At the r²SCAN level, monoclinic YAg$_2$GeSe$_4$ (Cm) shows an imaginary part of the dielectric constant due to interband transitions at 3 eV of 11 and an imaginary part of the dielectric constant due to interband transitions at 5 eV of 7.3.
At the r²SCAN level, orthorhombic TaRhPt (Imm2) shows an imaginary part of the dielectric constant due to interband transitions at 0.5 eV of 50, an imaginary part of the dielectric constant due to interband transitions at 0.75 eV of 46, an imaginary part of the dielectric constant due to interband transitions at 1 eV of 40, an imaginary part of the dielectric constant due to interband transitions at 1.25 eV of 29, an imaginary part of the dielectric constant due to interband transitions at 1.5 eV of 23 and an imaginary part of the dielectric constant due to interband transitions at 2 eV of 18.
According to r²SCAN, tetragonal La$_2$PtCu$_3$Ge$_4$ (P$\bar{4}$m2) has an imaginary part of the dielectric constant due to interband transitions at 3 eV of 11 and an imaginary part of the dielectric constant due to interband transitions at 5 eV of 7.7.
At the r²SCAN level, tetragonal La$_2$Ag$_3$AuSn$_4$ (P$\bar{4}$m2) shows an imaginary part of the dielectric constant due to interband transitions at 3 eV of 13 and an imaginary part of the dielectric constant due to interband transitions at 5 eV of 6.0.
According to r²SCAN, orthorhombic YNiGa$_2$Al$_2$ (Cmcm) has an imaginary part of the dielectric constant due to interband transitions at 0.5 eV of 57, an imaginary part of the dielectric constant due to interband transitions at 0.75 eV of 43, an imaginary part of the dielectric constant due to interband transitions at 1 eV of 34, an imaginary part of the dielectric constant due to interband transitions at 1.25 eV of 35, an imaginary part of the dielectric constant due to interband transitions at 1.5 eV of 32 and an imaginary part of the dielectric constant due to interband transitions at 2 eV of 24.
According to r²SCAN, Sr6AgIn5 (Cmmm) has an imaginary part of the dielectric constant due to interband transitions at 0.5 eV of 60, an imaginary part of the dielectric constant due to interband transitions at 0.75 eV of 28, an imaginary part of the dielectric constant due to interband transitions at 1 eV of 22, an imaginary part of the dielectric constant due to interband transitions at 1.25 eV of 16, an imaginary part of the dielectric constant due to interband transitions at 1.5 eV of 15 and an imaginary part of the dielectric constant due to interband transitions at 2 eV of 12.
According to r²SCAN, rhombohedral LaPdAgAu (R3m) has an imaginary part of the dielectric constant due to interband transitions at 3 eV of 9.4 and an imaginary part of the dielectric constant due to interband transitions at 5 eV of 6.6.
According to r²SCAN, tetragonal Sr$_2$Zn$_3$In$_4$Sn (P$\bar{4}$m2) has an imaginary part of the dielectric constant due to interband transitions at 0.5 eV of 49, an imaginary part of the dielectric constant due to interband transitions at 0.75 eV of 29, an imaginary part of the dielectric constant due to interband transitions at 1 eV of 20, an imaginary part of the dielectric constant due to interband transitions at 1.25 eV of 20, an imaginary part of the dielectric constant due to interband transitions at 1.5 eV of 28 and an imaginary part of the dielectric constant due to interband transitions at 2 eV of 25.